Computed values

Calculations on Cu2RhSeS2 in C2/m with DFT (r2SCAN) yield an Im ε_inter at ħω = 3 eV of 8.0 and an Im ε_inter at ħω = 5 eV of 5.2.

With r2SCAN+U, we obtain for Bi2ZnVO6 in P4mm a V/N of 13 Å³ per atom.

With DFT (r2SCAN), we obtain for Mg16Zn12Sn in Cm an average QTAIM charge of Mg of 1.41 e, an average QTAIM charge of Zn of -1.72 e and an average QTAIM charge of Sn of -1.91 e.

With r2SCAN+rVV10, we obtain for C26H16N4O4 in P-1 a heat of formation of -0.1 eV per atom.

With r2SCAN+rVV10, we obtain for BaAg5S4 in P-1 a principal component of the electric field gradient at the barium site of -4.99 ×10²¹ V/m², a Ba quadrupolar asymmetry parameter η_Q of 0.35, a modulus of the barium nuclear quadrupole coupling e²Qq/h of 28.5 MHz and a highest-frequency Ba NQR line of 14.5 MHz.

With DFT (r2SCAN), we obtain for LaY6Ni3 in Cmc2_1 a nickel 3d occupation number per atom of 8.9 and a centroid of the occupied Ni 3d PDOS (E_F = 0) of -2.10 eV.

With DFT (r2SCAN), we obtain for K3NaAg2H6 in P-3m1 a m_e* of 0.88 m0.

Calculations on KLiPuBr6 in P-31c with r2SCAN+U yield an energy above hull (E_hull) of 14 meV per atom and a crystal density of 4.05 g/cm³.